First-principles data

ErCd2 (space group P6/mmm) by r²SCAN → permittivity at 633 nm (ε1) -7.9, permittivity at 633 nm (ε2) 12
LaAlGe (space group P63/mmc) by r²SCAN → resistivity times mean free path along worst axis 45.7 ×10⁻¹⁶ Ω m²
HfPd7Ga2 (space group I4/mmm) by r²SCAN → interband ε2 (0.5 eV) 26, interband ε2 (0.75 eV) 24, interband ε2 (1 eV) 32, interband ε2 (1.25 eV) 24, interband ε2 (1.5 eV) 37, interband ε2 (2 eV) 30
RbNdSe4 (space group P4/nbm) by r2SCAN+rVV10 shifted to the HSE06 gap (remark: 4f levels left out) → theoretical onset above band gap 0.96 eV, onset of direct absorption at 10 per μm 2.74 eV, direct absorption at 589 nm 0.00 per μm, efficiency of an ideal solar cell 0.5 μm thick by direct absorption 8.4 %